First-principles data

Task: estimate the a relaxation time of 10 fs in r2SCAN with spin-orbit coupling result for tiemannite (mercury(II) selenide) (temperature: 300, doping: 20).
Answer: maximum p-type power factor at room temperature (τ = 10 fs) 5.8 μW/(cm K²)